Formula  Symmetry  System  Method  Result
AgTeS  P213  -  PBEsol  logarithmically averaged phonon energy ħω_log 8.6 meV; clean-limit London penetration depth 79 nm; ξ0 (clean limit) 51 nm; Fermi-surface variation of the superconducting energy gap Δ 29 %; λ⟨ω²⟩ 171 meV²
IrCuGaAl  Cmme  -  r2SCAN  D_calc 10.93 g/cm^3; ΔE vs. competing phases 14 meV per atom; cohesive energy 4.92 eV/atom; DOS at the Fermi level 0.09 per eV per atom
Na3Li5Si2O8  I41  -  r2SCAN, of the electrons alone, at long wavelengths  n 1.569; optical birefringence 0.005
Ir2Te3  Pbcn  temperature: 300  Boltzmann equation in PET-MAD, on a structure that the potential relaxed and DFT didn't  MLIP-BTE ⟨κ_lat⟩ at room temperature 10.23 W/m·K; maximum directional lattice thermal conductivity κ_lat at room temperature (BTE with MLIP force constants) 11.70 W/m·K; lattice thermal conductivity along the least conductive direction at room temperature (BTE, machine-learned potential) 8.64 W/m·K; ratio of maximum to minimum directional lattice thermal conductivity at room temperature from the Boltzmann transport equation with a machine learning interatomic potential 1.36; orientation-averaged phonon thermal conductivity at room temperature excluding phonon-isotope scattering (BTE with MLIP force constants) 10.49 W/m·K; mean relative phonon linewidth at room temperature (BTE, machine-learning potential) 0.3 %